formula	case	theory	remark	net growth per cycle (GPC) of Ir at 300 °C [atoms/nm²]
thermal atomic layer deposition of Ir by sequential exposure of Ir(111) to (η⁵-C₅H₄Et)Ir(η⁴-1,3-C₆H₈) and N2O	doses: 10 Pa for 2 s then 100 Pa for 10 s, with 5 s purges, chd: 1,3-cyclohexadiene	a mean-field microkinetic model on rev-vdW-DF2 (worse than guessing on published processes)	this model missed its lab check; the model has no sink for the precursor's carbon, so any that stays limits growth; self-limited growth, with solid C favoured	1.1